DFT results

r²SCAN gives an O atom (bonded to 2 In and 1 Ga; 1.64 Å from the defect) at interstitial H (charge -1; as a hydroxyl; nearest metals Ga at 2.5 Å, Ga at 2.6 Å, Zn at 2.6 Å, In at 2.7 Å and Ga at 2.8 Å) in amorphous phase of InGaZnO4 (270 K/ps quench) (remark: not checked against measurements; a learned potential made the glass; it may ionize in a larger cell; metals trap two of the electrons, and in HSE06 such forms are almost never as stable as charge +1; includes a lasting rearrangement of the glass; without the cell's charged background, about 0.2 eV higher per unit of positive charge; with the core hole its sign may differ) an initial-state chemical shift of the O 1s binding energy from its mean in the defect-free film of 0.23 eV and an initial-state O 1s core-level binding energy shift relative to the same atom in the defect-free structure of 0.30 eV.